DFT results

Q: What does LAK on r²SCAN geometries give for an O atom (bonded to 3 In and 1 Zn; 2.70 Å from the defect) at an O vacancy (charge +2; the missing O was bonded to 3 In and 1 Zn; nearest metals In at 2.2 Å, In at 2.4 Å, Zn at 2.5 Å, In at 2.5 Å and Zn at 3.1 Å) in amorphous InGaZnO4 (a-InGaZnO4) (remark: such values missed their lab check; a learned potential made the glass)?
A: The nuclear quadrupole coupling constant C_Q of ¹⁷O is -0.66 MHz.